According to PBEsol ΔSCF on r²SCAN+rVV10 geometries, a Si atom (in C5H13O2Si; bonded to 2 O and C, and to Si of the surface) of the adsorbed product of the step Si-H* + Si(nPr)(OMe)3 → Si-Si(nPr)(OMe)2* + MeOH on 2×1-reconstructed Si(100) slab with both atoms of every dimer singly H-terminated (adsorbate coverage of 0.85 per nm²) (remark: its lab check passed, but had no case like this; the product may have lower forms) has a core-level Si 2p3/2 binding energy (from the vacuum level of the adsorbate-free surface, calibrated to one measured line) of 105.45 eV and a core-level Si 2p3/2 binding-energy shift (relative to the substrate's own line) of 1.46 eV.